First-principles data

thermal ALD of Mo on Mo(110) from Mo((CH3)3CN)2(N(CH3)2)2, then Zn(C2H5)2, doses: 10 Pa for 2 s then 100 Pa for 10 s, with 5 s purges
functional: a mean-field microkinetic model on r²SCAN+rVV10//rev-vdW-DF2 (worse than guessing on published processes)
remark: this model missed its lab check; the model has no sink for the precursor's carbon, so any that stays limits growth; no growth of Mo, with solid C favoured; that may be false, as this functional puts deposition too far uphill
net Mo GPC at 300 °C: 0.00 atoms/nm²
net Mo GPC at 400 °C: 0.00 atoms/nm²

MoCl4/SiH3CH3 thermal ALD of MoSi2 (MoCl4 dosed first) on Si-terminated t-MoSi2(112) (t = tetragonal), doses: 10 Pa for 2 s then 100 Pa for 10 s, with 5 s purges
functional: a mean-field microkinetic model on optB88-vdW//rev-vdW-DF2 (worse than guessing on published processes)
remark: this model missed its lab check; some by-products' volatility is assumed; saturation is unsure, as dense layers rebuild the surface; self-limited growth, off the film's composition, with solid C favoured
net Mo GPC at 300 °C: 1.0 atoms/nm²
net Si GPC at 300 °C: 0.42 atoms/nm²

thermal ALD cycle Mo(PF3)6 → purge → Si2H6 → purge for Mo3Si on the Si-terminated (110) surface of Mo3Si, doses: 10 Pa for 2 s then 100 Pa for 10 s, with 5 s purges
functional: a mean-field microkinetic model on optB88-vdW//rev-vdW-DF2 (worse than guessing on published processes)
remark: this model missed its lab check; no growth of Mo3Si; that may be false, as this functional puts deposition too far uphill
net Mo GPC at 400 °C: 0.00 atoms/nm²
net Si GPC at 400 °C: 0.00 atoms/nm²